Simulation summary

rhombohedral CdPbSTe (R3m), -1.5% biaxial strain in the (0001) plane | HSE06 | strain normal to the (0001) plane 1.497 %
K2NaTa3O9 (P-3m1), -1.6% biaxial strain in the (0001) plane | HSE06 | strain normal to the (0001) plane 1.385 %
trigonal ordered Sn₀.₃₇₅Ge₀.₃₁₂₅Si₀.₃₁₂₅ (P3m1), +1% biaxial strain in the (0001) plane | r2SCAN | strain normal to the (0001) plane -0.343 %
trigonal AuBiPb (P3m1), +2% biaxial strain in the (0001) plane | r2SCAN | strain normal to the (0001) plane -2.321 %
trigonal Ga₂Mg₂S₅ (P-3m1), +1% biaxial strain in the (0001) plane | HSE06+D3 | strain normal to the (0001) plane -0.439 %
trigonal Ni₂PdSn₂ (P3m1), +0.5% biaxial strain in the (0001) plane | r2SCAN | strain normal to the (0001) plane -0.297 %
CGaV₂ MAX phase, -1% biaxial strain in the (0001) plane | r2SCAN | strain normal to the (0001) plane 0.774 %
trigonal Cd₂Mg₆S₅Te₃ (P3m1), -1% biaxial strain in the (0001) plane | HSE06 | strain normal to the (0001) plane 0.782 %